When migration of the F interstitial in molybdenum hemicarbide in #60 (highest-lying saddle-point configuration for fluorine migration in the [001] direction, with 5 Mo and 2 C beside the migrating atom) is calculated with DFT-r2SCAN, the closest F-Mo contact is 2.08 Å, the closest F-C contact is 2.44 Å, the d(F–nearest ideal Mo site) is 1.70 Å and the jump length λ of the fluorine atom is 1.72 Å.